crystal  case  functional  remark  energy of the uncleaved crystal above the bulk monoclinic phase (space group P21/c) [meV per cation]
a free-standing (100) film of 8 cation layers cut from polar orthorhombic (Pca21) ZrO2  polar axis c, in-plane lattice relaxed, with areas as cut, bare  HSE06 on r2SCAN+rVV10 geometries  not checked against measurements  62.7
a free-standing (010) film of 4 cation layers cut from polar orthorhombic (Pca21) HfO2  polar axis c, bare  r2SCAN+rVV10  not checked against measurements  44.8
freestanding Hf0.5Zr0.5O2 membrane with (100) faces and 8 cation layers, derived from the tetragonal P42/nmc polymorph  hkl for a 3.6 × 3.6 × 5.2 Å cell, Hf/Zr planes alternating, 3 × (O → 2 F) per face per 37 Å²  r2SCAN on r2SCAN+rVV10 geometries  not checked against measurements  113.7